intermetallic ScPdSn in P$\bar{6}$2c was studied in r2SCAN meta-GGA, where its interband part of Im ε(ω) at a photon energy of 3 eV equals 16 and its interband part of Im ε(ω) at a photon energy of 5 eV equals 9.1. intermetallic CoRh$_{4}$Zn$_{2}$Sn in P4/mmm was studied in r2SCAN meta-GGA, where its interband part of Im ε(ω) at a photon energy of 3 eV equals 14 and its interband part of Im ε(ω) at a photon energy of 5 eV equals 5.9. Within r2SCAN+rVV10, the thallium tin bromide TlSn$_{2}$Br$_{6}$ in C2/m is found to have an interband part of Im ε(ω) at a photon energy of 0.5 eV of 0.00, an interband part of Im ε(ω) at a photon energy of 0.75 eV of 0.00, an interband part of Im ε(ω) at a photon energy of 1 eV of 0.06, an interband part of Im ε(ω) at a photon energy of 1.25 eV of 0.29, an interband part of Im ε(ω) at a photon energy of 1.5 eV of 0.39 and an interband part of Im ε(ω) at a photon energy of 2 eV of 0.48. Within r2SCAN meta-GGA, intermetallic YScMg$_{4}$ in F$\bar{4}$3m is found to have an interband part of Im ε(ω) at a photon energy of 3 eV of 10 and an interband part of Im ε(ω) at a photon energy of 5 eV of 6.3. Within r2SCAN meta-GGA, intermetallic VMoRh$_{3}$ in C2/c is found to have an interband part of Im ε(ω) at a photon energy of 0.5 eV of 102, an interband part of Im ε(ω) at a photon energy of 0.75 eV of 51, an interband part of Im ε(ω) at a photon energy of 1 eV of 44, an interband part of Im ε(ω) at a photon energy of 1.25 eV of 46, an interband part of Im ε(ω) at a photon energy of 1.5 eV of 49 and an interband part of Im ε(ω) at a photon energy of 2 eV of 49. Within r2SCAN meta-GGA, the protactinium nickel silicide Pa$_{2}$NiSi$_{3}$ in Pmm2 is found to have an interband part of Im ε(ω) at a photon energy of 3 eV of 13 and an interband part of Im ε(ω) at a photon energy of 5 eV of 11. Within r2SCAN meta-GGA, La2Ir3Pd2B4 in Fmmm is found to have an interband part of Im ε(ω) at a photon energy of 3 eV of 11 and an interband part of Im ε(ω) at a photon energy of 5 eV of 9.6. Within r2SCAN meta-GGA, Pd4PtAu in P4/mmm is found to have an interband part of Im ε(ω) at a photon energy of 3 eV of 11 and an interband part of Im ε(ω) at a photon energy of 5 eV of 4.7. Within r2SCAN meta-GGA, intermetallic La$_{5}$IrIn$_{2}$ in Pbam is found to have an interband part of Im ε(ω) at a photon energy of 3 eV of 8.7 and an interband part of Im ε(ω) at a photon energy of 5 eV of 6.7. Within r2SCAN meta-GGA, intermetallic MgHfZnIn in Pmmm is found to have an interband part of Im ε(ω) at a photon energy of 0.5 eV of 24, an interband part of Im ε(ω) at a photon energy of 0.75 eV of 23, an interband part of Im ε(ω) at a photon energy of 1 eV of 21, an interband part of Im ε(ω) at a photon energy of 1.25 eV of 20, an interband part of Im ε(ω) at a photon energy of 1.5 eV of 19 and an interband part of Im ε(ω) at a photon energy of 2 eV of 20. Within r2SCAN meta-GGA, the calcium scandium selenide CaScSe$_{2}$ in R$\bar{3}$m is found to have an interband part of Im ε(ω) at a photon energy of 0.5 eV of 0.89, an interband part of Im ε(ω) at a photon energy of 0.75 eV of 0.53, an interband part of Im ε(ω) at a photon energy of 1 eV of 0.66, an interband part of Im ε(ω) at a photon energy of 1.25 eV of 7.0, an interband part of Im ε(ω) at a photon energy of 1.5 eV of 4.0 and an interband part of Im ε(ω) at a photon energy of 2 eV of 1.9. Within r2SCAN meta-GGA, intermetallic LaAg$_{3}$Sn$_{2}$ in C2/m is found to have an interband part of Im ε(ω) at a photon energy of 3 eV of 14 and an interband part of Im ε(ω) at a photon energy of 5 eV of 6.2. ordered Ba$_{0.5}$Ca$_{0.5}$Ga in Pnma was studied in r2SCAN meta-GGA, where its interband part of Im ε(ω) at a photon energy of 3 eV equals 6.9 and its interband part of Im ε(ω) at a photon energy of 5 eV equals 4.7. Within r2SCAN meta-GGA, perovskite-type Rh$_{3}$YB in Pm$\bar{3}$m is found to have an interband part of Im ε(ω) at a photon energy of 3 eV of 13 and an interband part of Im ε(ω) at a photon energy of 5 eV of 10. Within r2SCAN meta-GGA, Ni$_{2}$La$_{2}$Ge$_{2}$C in C2/m is found to have an interband part of Im ε(ω) at a photon energy of 3 eV of 11 and an interband part of Im ε(ω) at a photon energy of 5 eV of 8.4. Within r2SCAN meta-GGA, intermetallic SrAg$_{3}$Ga$_{3}$ in R$\bar{3}$m is found to have an interband part of Im ε(ω) at a photon energy of 0.5 eV of 108, an interband part of Im ε(ω) at a photon energy of 0.75 eV of 60, an interband part of Im ε(ω) at a photon energy of 1 eV of 56, an interband part of Im ε(ω) at a photon energy of 1.25 eV of 41, an interband part of Im ε(ω) at a photon energy of 1.5 eV of 33 and an interband part of Im ε(ω) at a photon energy of 2 eV of 23. Within r2SCAN meta-GGA, intermetallic Pt$_{15}$AlSn$_{4}$ in P4/mmm is found to have an interband part of Im ε(ω) at a photon energy of 3 eV of 17 and an interband part of Im ε(ω) at a photon energy of 5 eV of 8.1. intermetallic Zr$_{2}$Ni$_{4}$InAl in P$\bar{3}$m1 was studied in r2SCAN meta-GGA, where its interband part of Im ε(ω) at a photon energy of 0.5 eV equals 26, its interband part of Im ε(ω) at a photon energy of 0.75 eV equals 36, its interband part of Im ε(ω) at a photon energy of 1 eV equals 23, its interband part of Im ε(ω) at a photon energy of 1.25 eV equals 20, its interband part of Im ε(ω) at a photon energy of 1.5 eV equals 15 and its interband part of Im ε(ω) at a photon energy of 2 eV equals 14. Within r2SCAN meta-GGA, intermetallic Zr$_{2}$Au in C2/m is found to have an interband part of Im ε(ω) at a photon energy of 0.5 eV of 65, an interband part of Im ε(ω) at a photon energy of 0.75 eV of 46, an interband part of Im ε(ω) at a photon energy of 1 eV of 39, an interband part of Im ε(ω) at a photon energy of 1.25 eV of 34, an interband part of Im ε(ω) at a photon energy of 1.5 eV of 29 and an interband part of Im ε(ω) at a photon energy of 2 eV of 23. intermetallic Ca$_{2}$Au$_{2}$Sn$_{3}$ in C2/m was studied in r2SCAN meta-GGA, where its interband part of Im ε(ω) at a photon energy of 0.5 eV equals 78, its interband part of Im ε(ω) at a photon energy of 0.75 eV equals 50, its interband part of Im ε(ω) at a photon energy of 1 eV equals 32, its interband part of Im ε(ω) at a photon energy of 1.25 eV equals 23, its interband part of Im ε(ω) at a photon energy of 1.5 eV equals 21 and its interband part of Im ε(ω) at a photon energy of 2 eV equals 16. Within r2SCAN meta-GGA, Mg2Ir3Ge2 in R-3m is found to have an interband part of Im ε(ω) at a photon energy of 3 eV of 9.5 and an interband part of Im ε(ω) at a photon energy of 5 eV of 10. intermetallic HfCuAu in P4/mmm was studied in r2SCAN meta-GGA, where its interband part of Im ε(ω) at a photon energy of 3 eV equals 14 and its interband part of Im ε(ω) at a photon energy of 5 eV equals 11. Within r2SCAN meta-GGA, intermetallic Ca$_{3}$Ni$_{2}$Sn$_{3}$ in C2/m is found to have an interband part of Im ε(ω) at a photon energy of 0.5 eV of 54, an interband part of Im ε(ω) at a photon energy of 0.75 eV of 44, an interband part of Im ε(ω) at a photon energy of 1 eV of 28, an interband part of Im ε(ω) at a photon energy of 1.25 eV of 22, an interband part of Im ε(ω) at a photon energy of 1.5 eV of 17 and an interband part of Im ε(ω) at a photon energy of 2 eV of 11. Within r2SCAN meta-GGA, the lanthanum iridium aluminum germanide La$_{3}$IrAl$_{3}$Ge$_{2}$ in P$\bar{6}$2m is found to have an interband part of Im ε(ω) at a photon energy of 0.5 eV of 5.8, an interband part of Im ε(ω) at a photon energy of 0.75 eV of 7.9, an interband part of Im ε(ω) at a photon energy of 1 eV of 16, an interband part of Im ε(ω) at a photon energy of 1.25 eV of 19, an interband part of Im ε(ω) at a photon energy of 1.5 eV of 20 and an interband part of Im ε(ω) at a photon energy of 2 eV of 21. intermetallic LaAl in Pbcm was studied in r2SCAN meta-GGA, where its interband part of Im ε(ω) at a photon energy of 3 eV equals 12 and its interband part of Im ε(ω) at a photon energy of 5 eV equals 7.7. the lanthanum nickel palladium carbide La$_{2}$NiPdC in P4/mmm was studied in r2SCAN meta-GGA, where its interband part of Im ε(ω) at a photon energy of 3 eV equals 9.1 and its interband part of Im ε(ω) at a photon energy of 5 eV equals 7.3. Ni2FeGa in P4/mmm was studied in r2SCAN meta-GGA, where its interband part of Im ε(ω) at a photon energy of 0.5 eV equals 50, its interband part of Im ε(ω) at a photon energy of 0.75 eV equals 51, its interband part of Im ε(ω) at a photon energy of 1 eV equals 38, its interband part of Im ε(ω) at a photon energy of 1.25 eV equals 22, its interband part of Im ε(ω) at a photon energy of 1.5 eV equals 20 and its interband part of Im ε(ω) at a photon energy of 2 eV equals 23. Within r2SCAN meta-GGA, intermetallic Rh$_{9}$Ir$_{2}$Pd in P4/mmm is found to have an interband part of Im ε(ω) at a photon energy of 3 eV of 16 and an interband part of Im ε(ω) at a photon energy of 5 eV of 4.0. PtZnAl2 in Cmcm was studied in r2SCAN meta-GGA, where its interband part of Im ε(ω) at a photon energy of 3 eV equals 18 and its interband part of Im ε(ω) at a photon energy of 5 eV equals 7.8. Sr2Pt3InGa4 in P-4m2 was studied in r2SCAN meta-GGA, where its interband part of Im ε(ω) at a photon energy of 3 eV equals 6.8 and its interband part of Im ε(ω) at a photon energy of 5 eV equals 5.9. the lanthanum antimonide La$_{7}$Sb in Fm$\bar{3}$m was studied in r2SCAN meta-GGA, where its interband part of Im ε(ω) at a photon energy of 3 eV equals 8.7 and its interband part of Im ε(ω) at a photon energy of 5 eV equals 5.5. the molybdenum ruthenium phosphide MoRuP in P$\bar{6}$2m was studied in r2SCAN meta-GGA, where its interband part of Im ε(ω) at a photon energy of 0.5 eV equals 52, its interband part of Im ε(ω) at a photon energy of 0.75 eV equals 37, its interband part of Im ε(ω) at a photon energy of 1 eV equals 35, its interband part of Im ε(ω) at a photon energy of 1.25 eV equals 38, its interband part of Im ε(ω) at a photon energy of 1.5 eV equals 44 and its interband part of Im ε(ω) at a photon energy of 2 eV equals 32.